Task: estimate the r²SCAN result for the complex formed by a substitutional carbon impurity at the oxygen site and a substitutional nitrogen impurity at the oxygen site in alpha-aluminum oxide (charge 0, C1 symmetry, local vibrational mode: the only one).
Answer: KE(defect C)/KE(mode) 0.63, KE(defect N)/KE(mode) 0.12, modal KE fraction (Al neighbour, 1.93 Å from defect C) 0.08, modal KE fraction (Al neighbour, 1.83 Å from defect N) 0.07 and tilt of the defect C atom's oscillation direction away from the c-axis 41 degrees

Task: estimate the r²SCAN result for Fe on Ga's site next to S on N's site in wurtzite GaN (space group P63mc) (charge 0, Cs symmetry, local vibrational mode: the 2nd highest of 3, in a phonon gap).
Answer: KE(defect S)/KE(mode) 0.75, fraction of the mode's kinetic energy on a Ga atom 2.23 Å from the defect's S atom 0.12, fraction of the mode's kinetic energy on a Ga atom 2.24 Å from the defect's S atom 0.09 and tilt of the defect S atom's oscillation direction away from the c-axis 84 degrees

Task: estimate the r²SCAN result for the complex formed by a substitutional silicon impurity at the germanium site and a substitutional silicon impurity at the germanium site in α-quartz germania (space group P3_121, trigonal) (charge 0, C1 symmetry, local vibrational mode: the 10th highest of 16, in a phonon gap).
Answer: proportion of the vibrational mode's kinetic energy carried by the other atom of the defect's Si pair 0.31, KE(O)/KE(mode) for O at 1.63 Å from defect Si (higher ratio of 2 such atoms) 0.25, proportion of the vibrational mode's kinetic energy carried by an O neighbour 1.63 Å away from the Si of the defect (lesser share of 2 such neighbours) 0.14, fractional contribution of a nearby germanium atom to the kinetic energy of the mode (greater of 2 such contributions) 0.08, modal KE fraction (nearby Ge, lower value of 2) 0.07 and fractional contribution of one of the defect's two silicon atoms to the kinetic energy of the mode 0.03

Q: What does r²SCAN give for La on Zr's site next to interstitial H in ZrSiO4 (space group I41/amd) (charge 0, C1 symmetry, local vibrational mode: the highest of 4, mainly a stretch of O-H)?
A: The KE(defect H)/KE(mode) is 0.94, the modal KE fraction (O neighbour, 0.99 Å from defect H) is 0.06 and the tilt of the defect H atom's oscillation direction away from the c-axis is 86 degrees.